{"compound": "VS2", "space_group": "P-3m1", "system": "sheet, 1 layer", "method": "r²SCAN+D3(BJ)", "ΔEf [eV atom⁻¹]": -0.98}
{"compound": "YAlSc2In2N6", "space_group": "C2, No. 5", "method": "PET-MAD-S 1.6 (machine-learned potential)", "ΔEf [eV atom⁻¹]": -1.21}
{"compound": "Ta3Ge4Si2", "space_group": "C222", "method": "GGA-PBE", "remark": "doubtful: it includes the strain energy of another functional's geometry", "ΔEf [eV atom⁻¹]": -0.25}
{"compound": "B2CTe", "space_group": "R3m, No. 160", "system": "2D sheet, 1 ML", "method": "rev-vdW-DF2", "ΔEf [eV atom⁻¹]": 0.82}
{"compound": "K2O6BrCl", "space_group": "R3m, No. 160", "method": "SevenNet-0 (machine-learned potential)", "ΔEf [eV atom⁻¹]": -0.74}
{"compound": "In2AlGa2As4Sb", "space_group": "Cm, No. 8", "method": "RPBE", "remark": "doubtful: it includes the strain energy of another functional's geometry", "ΔEf [eV atom⁻¹]": -0.25}
{"compound": "TiTaCoAl3", "space_group": "Amm2, No. 38", "method": "DFT-LDA", "remark": "doubtful: it includes the strain energy of another functional's geometry", "ΔEf [eV atom⁻¹]": -0.37}
{"compound": "Ge3Si5C5Sn3", "space_group": "Pm", "method": "LAK", "ΔEf [eV atom⁻¹]": 0.50}
{"compound": "Nb5VN3", "space_group": "Cm, No. 8", "method": "PET-OMat-S (machine-learned potential)", "ΔEf [eV atom⁻¹]": -0.88}
{"compound": "TaSnS4", "space_group": "P2/m, No. 10", "method": "GGA-PBEsol", "remark": "doubtful: it includes the strain energy of another functional's geometry", "ΔEf [eV atom⁻¹]": -0.72}
{"compound": "Nb3WS5Te3", "space_group": "Cm, No. 8", "method": "PBE+D3(BJ)", "ΔEf [eV atom⁻¹]": -0.83}
{"compound": "Li18Si5Ge3", "space_group": "P3m1, No. 156", "method": "PET-OMat-S (machine-learned potential)", "ΔEf [eV atom⁻¹]": -0.29}
{"compound": "Mg2TiSiO6", "space_group": "Cm, No. 8", "method": "RPBE", "remark": "doubtful: it includes the strain energy of another functional's geometry", "ΔEf [eV atom⁻¹]": -2.54}
{"compound": "Ba4Sn2TiRuO12", "space_group": "I4/mmm, No. 139", "method": "MACE-MPA-0 (machine-learned potential)", "ΔEf [eV atom⁻¹]": -2.43}
{"compound": "CdHgI4", "space_group": "P-4m2, No. 115", "method": "r²SCAN+D3(BJ)", "ΔEf [eV atom⁻¹]": -0.76}
{"compound": "SrCaVTaO6", "space_group": "Pmmm", "method": "GGA-PBE", "ΔEf [eV atom⁻¹]": -2.84}
{"compound": "AuCuSn2", "space_group": "Imm2, No. 44", "method": "GGA-PBE", "ΔEf [eV atom⁻¹]": -0.10}
{"compound": "Ba3Sr", "space_group": "Fm-3m, No. 225", "method": "GGA-PBE", "ΔEf [eV atom⁻¹]": 0.01}
{"compound": "Ru2Ni3PtAl6", "space_group": "Cm, No. 8", "method": "r²SCAN", "ΔEf [eV atom⁻¹]": -0.80}
{"compound": "HfTi2N3", "space_group": "I4/mmm", "method": "GGA-PBE", "ΔEf [eV atom⁻¹]": -1.72}
{"compound": "Al5Ga3N8", "space_group": "P-4", "method": "PBE+D3(BJ)", "remark": "doubtful: it includes the strain energy of another functional's geometry", "ΔEf [eV atom⁻¹]": -1.06}
{"compound": "Si2AsP", "system": "2D sheet", "method": "GGA-PBE", "ΔEf [eV atom⁻¹]": -0.12}
{"compound": "In5Al3P3Sb5", "space_group": "Pm, No. 6", "method": "SevenNet-l3i5 (machine-learned potential)", "ΔEf [eV atom⁻¹]": -0.19}
{"compound": "In5PAs4", "space_group": "R3m", "method": "MACE-MPA-0 (machine-learned potential)", "ΔEf [eV atom⁻¹]": -0.24}